Simulation summary

Task: estimate the PET-MAD-S 1.6 (machine-learned potential) result for a neutral K vacancy in K2AgCuF6 in I4/mmm (30-atom cell, from the pure elements).
Answer: E_f 4.95 eV

Task: estimate the SevenNet-l3i5 (machine-learned potential) result for a neutral Hf interstitial in Hf3GaC in Cmcm (30-atom cell, from the pure elements).
Answer: E_f 4.24 eV

Q: What does GGA-PBEsol give for a neutral Si-on-Mn antisite in YMnSi in Pnma (24-atom cell, from the pure elements)?
A: The E_f is -0.33 eV.

Q: What does GGA-PBEsol give for a neutral Al antisite on the In site (Al_{In}) (10-fold site) in AlIn5 in Fmmm, No. 69 (24-atom cell, In-rich growth conditions) (remark: doubtful)?
A: The E_f is -0.29 eV.

Task: estimate the r2SCAN+SOC result for neutral interstitial Ga (Ga_{i}) in Ga2Ba4O in P21/m, No. 11 (28-atom cell, chemical potentials of the pure elements) (remark: doubtful: it includes the strain energy of another functional's geometry).
Answer: E_f -1.11 eV

Q: What does MACE-MPA-0 (machine-learned potential) give for a neutral Mg vacancy (next to 2 Cu, 2 La and 8 Mg) in Mg4LaCu in P-62m (54-atom cell, from the pure elements)?
A: The E_f is 1.03 eV.

Q: What does r2SCAN+rVV10 give for a neutral vacant As site (Va_{As}) in Ni4Zr3Sb2As2 in Fmm2, No. 42 (33-atom cell, chemical potentials of the pure elements)?
A: The E_f is 5.34 eV.

Task: estimate the optPBE-vdW result for a neutral vacant W site (Va_{W}) (site 3 of 4) in ordered W0.875Mo0.125N in P2, No. 3 (32-atom cell, chemical potentials of the pure elements) (remark: doubtful: it includes the strain energy of another functional's geometry).
Answer: E_f -2.80 eV

Q: What does r²SCAN give for a neutral vacant Cu site (Va_{Cu}) in CuPt3Ca2 in R-3m, No. 166 (24-atom cell, chemical potentials of the pure elements)?
A: The E_f is 1.28 eV.

Q: What does PET-OMAD-S+D3(BJ) (machine-learned potential) give for a neutral P vacancy (site 3 of 4) in In2Ga5P4As3 in Cm (28-atom cell, from the pure elements)?
A: The E_f is 3.13 eV.

Q: What does SevenNet-l3i5 (machine-learned potential) give for a neutral vacant Ga site (Va_{Ga}) (12-fold site) in Ga5CoU in P4/mmm, No. 123 (28-atom cell, chemical potentials of the pure elements)?
A: The E_f is 1.54 eV.

Task: estimate the GAM result for a neutral vacant In site (Va_{In}) in SnIn2Mg9 in P4/mmm, No. 123 (24-atom cell, chemical potentials of the pure elements).
Answer: E_f 2.14 eV